Formula	Space group	Method	Result
Mn3LaGe2	P6_3/mmc	DFT-r2SCAN	dip position in the reflection spectrum 440 nm; dip reflectance 36 %
PbCuScS3	Cmcm	DFT-r2SCAN	volume 20.0 Å3/atom
BaRhPdAl5	Imm2	DFT-r2SCAN	mean Bader effective charge Q_B of Ba 1.18 e; mean Bader effective charge Q_B of Rh -3.92 e; mean Bader effective charge Q_B of Pd -3.39 e; mean Bader effective charge Q_B of Al 1.23 e
C13H20N2O	P-1	r2SCAN+rVV10 shifted to the HSE06 gap	energy at which direct absorption first reaches 1 per micrometre 5.33 eV; computed offset of the absorption onset above the band gap 0.04 eV; energy at which direct absorption first reaches 10 per micrometre 5.93 eV; 589 nm absorption coefficient due to k-conserving transitions 0.00 per μm; ideal solar conversion efficiency of a 0.5 micron thick PV cell without phonon-assisted absorption 0.0 %
MnP-type WP	-	DFT-r2SCAN	interband part of Im ε(ω) at a photon energy of 0.5 eV 39; interband part of Im ε(ω) at a photon energy of 0.75 eV 35; interband part of Im ε(ω) at a photon energy of 1 eV 36; interband part of Im ε(ω) at a photon energy of 1.25 eV 31; interband part of Im ε(ω) at a photon energy of 1.5 eV 26; interband part of Im ε(ω) at a photon energy of 2 eV 26
Y2LaK3Se6	C2/m	DFT-HSE06	computed E_g (direct) 3.26 eV; computed electronic band gap E_g with SOC included 2.70 eV; computed minimum direct band gap with spin-orbit coupling 3.21 eV
Hg3GeTe2F6	C2/m	r2SCAN+rVV10 shifted to the HSE06 gap	long-wavelength limit of the optical refractive index n_∞ 2.34; high-frequency relative permittivity 5.48; 589 nm refractive index 2.53; birefringence Δn at long wavelengths 0.267; birefringence (λ = 589 nm) 0.338; Abbe's number 8.7
Zr6Ba2BCl17	I4/m	r2SCAN + SOC	r2SCAN band gap with spin-orbit coupling 1.26 eV
GaRuNiV	I-4m2	DFT-r2SCAN	L* 83; a* (CIELAB colour) -2; b* coordinate in CIELAB colour space 1; CIE 1976 a,b chroma 2
Fe2Ba2As2N	C2/m	r2SCAN shifted to the HSE06 gap	n (λ = 589 nm, E at 21° to c) 3.04; refractive index along the b axis at 589 nm 4.27; RI at 589 nm (vibration direction 12° from a) 4.79
PuCe2La3N6	C2/m	DFT-r2SCAN	minimum plutonium–nitrogen bond distance d_min 2.48 Å; minimum cerium–nitrogen bond distance d_min 2.50 Å; minimum lanthanum–nitrogen bond distance d_min 2.64 Å
Ni12Sr2Ge7	P-6	DFT-r2SCAN	E_f -0.34 eV per atom